With r2SCAN, we obtain for half-Heusler HfRhSb an electron effective mass for density of states calculations of 3.45 m₀, a m*_e along the lightest axis of 1.29 m₀, a largest principal value of the conduction-band effective mass tensor of 1.29 m₀, an interband spacing to the next-higher band at the electron band edge of 0.43 eV, a m*_DOS,h of 1.69 m₀ and a m_h* along the lightest direction of 0.50 m₀.
With r²SCAN+rVV10, we obtain for PdPt3S4 in Cmmm an electron effective mass for density of states calculations of 1.06 m₀, a m*_e along the lightest axis of 0.64 m₀, a largest principal value of the conduction-band effective mass tensor of 1.32 m₀, an interband spacing to the next-higher band at the electron band edge of 1.21 eV, a m*_DOS,h of 2.17 m₀ and a m_h* along the lightest direction of 0.36 m₀.
Calculations on scheelite-type HfSiO4 in I41/a with r2SCAN yield an electron effective mass for density of states calculations of 16.27 m₀, a m*_e along the lightest axis of 4.06 m₀, a largest principal value of the conduction-band effective mass tensor of 14.56 m₀, an interband spacing to the next-higher band at the electron band edge of 0.24 eV, a m*_DOS,h of 6.02 m₀ and a m_h* along the lightest direction of 1.67 m₀.
Calculations on rhombohedral YAuO2 in R-3m, No. 166 with r2SCAN yield an electron effective mass for density of states calculations of 1.13 m₀, a m*_e along the lightest axis of 0.35 m₀, a largest principal value of the conduction-band effective mass tensor of 0.88 m₀, an interband spacing to the next-higher band at the electron band edge of 1.87 eV, a m*_DOS,h of 5.66 m₀ and a m_h* along the lightest direction of 0.74 m₀.